[DFT-r2SCAN] WMn2Pt5 (Cmmm): cell volume per atom = 15 Å³/atom
[DFT-HSE06] Zr24Sn7RuO64 (P-43m): calculated band gap including spin-orbit coupling = 3.65 eV
[DFT-r2SCAN] V2O3(SO4)2 (P21/c): E_f = -1.9 eV atom⁻¹
[r2SCANh] In2Ga13RhO24 (P1): E_f = -2.0 eV atom⁻¹